DFT results

When SiMe3(NHSiMe3) adsorbed on hydroxylated monoclinic HfO2(-111), with 2.3 terminal OH and 2.3 bridging OH per nm² (molecular adsorbate, areal density 0.76 nm⁻²) is calculated with r2SCAN+rVV10 (remark: not checked against measurements), the ΔE_ads (negative means binding) is -1.34 eV. We ran RPBE//r2SCAN+rVV10 on the etch step (*Ge)2(*SiH)GeH + H2O(g) → (*Ge)(*SiH)GeH(OH) + *GeH (H2O breaking the Ge-Ge back bond) on Si0.5Ge0.5(100)-(2×1) with its dimer atoms each bearing one H (in-plane supercell area: 1.22 nm2) (remark: not checked against measurements; one random arrangement of the alloy) and found that its reactant adsorption energy before reaction (negative means binding) is 0.09 eV and its reaction energy referenced to the separated reactants is 1.03 eV. We ran r²SCAN on an Sr-atom interstitial in amorphous SiCN:H film material with hydrogen concentration of 39 at.% (mean over the most stable site of each cell) (remark: not checked against measurements; the glass is a bond-switching model; a charge between them is left out, as it didn't stay on the guest) and found that its (0/2+) thermodynamic transition level above the valence band edge is 1.51 eV. When the gas-phase ligand exchange Ti(N(CH3)2)4 + AlH(CH3)2 → TiH(N(CH3)2)3 + Al(N(CH3)2)(CH3)2 is calculated with PBE0-D3(BJ)//ωB97X-D3(BJ) (remark: not checked against measurements), the ΔH_rxn at 298 K is 3.2 kJ mol⁻¹. When a free-standing 1.27 nm thick (111) film of CoSi (P213) (20 atomic layers, unlike faces with the top one Co-terminated and cut 0.71 Å above the next Si layer, 300 K, current along [10-1]) is calculated with PBEsol on rescaled r2SCAN geometries (remark: not checked against measurements; functionals differ widely on its moments), the width-normalised ballistic conductance for a chemical potential shift of -0.2 eV is 3.64 G₀/nm, the width-normalised ballistic conductance for a chemical potential shift of -0.1 eV is 3.05 G₀/nm, the width-normalised ballistic conductance for a chemical potential shift of +0.1 eV is 2.54 G₀/nm and the width-normalised ballistic conductance for a chemical potential shift of +0.2 eV is 2.48 G₀/nm. When an In atom (bonded to 5 O at 2.08 to 2.42 Å) in amorphous In-Zn-O with In:Zn = 1:1 (pristine, quenched model 2) is calculated with LAK on r2SCAN geometries (remark: such values missed their lab check, which had only other elements; a learned potential made the glass), the ¹¹⁵In NMR quadrupolar coupling parameter C_Q is 173 MHz. When an In atom (neighbours O at 2.02, 2.08, 2.29 and 2.53 Å; nearest metal Zn at 3.23 Å; 2.04 Å from the defect) with the most spin in its sphere at an O vacancy (charge +1; the missing O was bonded to 2 In and 1 Zn; nearest metals In at 2.0 Å, In at 2.1 Å, Zn at 2.1 Å, Ga at 2.9 Å and Zn at 3.4 Å) in amorphous InGaZnO4 cooled from the melt at 3 K/ps is calculated with HSE06 on r2SCAN geometries (remark: not checked against measurements; a learned potential made the glass; this method's Ga and In couplings were 30 to 70% too small in two measured radicals; the isotropic part lacks core polarization; this form is never the stable one in HSE06), the isotropic part of the ¹¹⁵In hyperfine tensor is 3514 MHz, the smallest-magnitude principal value of the ¹¹⁵In hyperfine tensor is 3447 MHz, the principal value of A(¹¹⁵In) with the second-largest magnitude is 3449 MHz and the largest-magnitude principal value of the ¹¹⁵In hyperfine tensor is 3647 MHz. When a free-standing (10-10) film of 6 cation layers cut from wurtzite (P63mc) AlN (2×1 cell, with 2 NH3 taken up on each face per 31 Å² cell) is calculated with PBEsol on r2SCAN+rVV10 geometries (remark: not checked against measurements), the specific surface energy (mean of both faces, relative to the crystal and free NH3 at 0 K) is 0.01 J/m², the formation energy from bulk wurtzite (P63mc) and free NH3 molecules at 0 K is 1.2 meV per cation and the mean NH3 uptake energy per molecule, relative to the adsorbate-free film (negative if downhill) is -2.258 eV. When the band of the antisymmetric Si-O stretch of O bonded to two Si (the higher in wavenumber of 2 such; one mode per cell) on α-cristobalite SiO2(101) with 2.4 OSiMe3 and 2.4 OH per nm² (1.6 nm² cell) is calculated with rev-vdW-DF2 (remark: not checked against measurements; one of several forms of this termination), the IIR per cell (E ⊥ surface) is 580 km/mol. When polar o-HfO2 co-doped on the cation sublattice with La (6.25%) and Ta (6.25%) (stress-free, one Hf28La2Ta2O64 SQS, homogeneous ferroelectric reversal, oxygen shifting across the cation planes via the Pbcm phase) is calculated with r2SCAN+rVV10, the mean distance moved by the anions relative to the cations is 0.705 angstrom and the effective anion charge averaged over the switching path is -2.04 e. We ran RPBE on r2SCAN geometries on Ru-site S at the energy barrier top for 1/3[-12-10] shear on (10-10) in Ru (ruthenium) (P63/mmc, hexagonal) (remark: not checked against measurements; a lower structure may be missing) and found that its segregation energy at the site closest to the fault plane (negative = bound) is -0.834 eV and its segregation energy at the lowest-energy site near the fault (negative = bound) is -0.867 eV. We ran B3LYP-D4/C-PCM with no outer waters on the [Mg(SO4)(H2O)5] species in an aqueous medium (octahedral, singlet, ligand bound by 1 sulfuryl O; ligand, in any protonation state: sulfate) and found that its bond length from Mg to the ligand's sulfuryl O is 2.045 Å, its distance from Mg to the nearest coordinated water oxygen is 2.091 angstrom and its maximum Mg–O(water) bond length is 2.107 angstrom. We ran HSE on yttrium incorporated on the zirconium sublattice (YZr) in monoclinic zirconia (P21/c, monoclinic) (global-minimum configuration found for each charge state) (remark: not checked against measurements) and found that its lowest eigenvalue of the elastic dipole tensor in charge state -1, with the Fermi level at the VBM (positive for lattice expansion) is 5.2 eV, its median eigenvalue of Pij for q = -1 and EF = Ev (positive = lattice expansion) is 8.3 eV and its most positive principal value of the elastic dipole tensor for charge state -1, Fermi level pinned at the VBM (positive for an expansive defect) is 12.2 eV. We ran HISS on Mg on Si's site next to a vacancy of C in 4H-SiC (P63mc) (on the hexagonal site of C and the quasi-cubic site of Si, net spin 0 μB at charge 0 and 1 μB at charge -1) and found that its offset ΔQ of the potential energy curve minima for charge states 0 and -1 is 1.45 amu^½ Å and its maximum ionic displacement between the 0 and -1 charge states is 0.15 angstrom. When the aqueous cleavage of the Si-Ge bond of SiH2(GeH3)-GeH3 (a cluster model of SiGe) by acid hydrolysis with H3O⁺ (3 further explicit waters, etchant at 1 mol/L, direct path with no adduct) is calculated with ωB97M-V/SMD//B3LYP-D4 (remark: this method missed its lab check; probably too high, as the hydronium must stay beside the bond), the G(reactant complex) − G(separated reactants) at 25 °C is 35.7 kJ mol⁻¹, the free energy of activation for Si–O bond formation with Si–Ge bond cleavage and 2 hydrogen transfers at 25 °C, measured from the isolated reactants is 165.5 kJ mol⁻¹ and the ΔG of the product complex vs. separated reactants (25 °C) is -5.2 kJ mol⁻¹. When an O atom (bonded to 1 In, 1 Ga and 1 Zn; 3.17 Å from the defect) at an O vacancy holding two H (charge +2; as one H on metal and a hydroxyl; the missing O was bonded to 2 In and 1 Zn; nearest metals In at 1.9 Å, Zn at 2.3 Å, In at 2.6 Å, Ga at 2.9 Å and Ga at 3.3 Å) in a-In–Ga–Zn–O with cation ratio In:Ga:Zn = 3:2:1 is calculated with LAK on r2SCAN geometries (remark: such values missed their lab check; a learned potential made the glass), the nuclear quadrupole coupling constant C_Q of ¹⁷O is -4.92 MHz.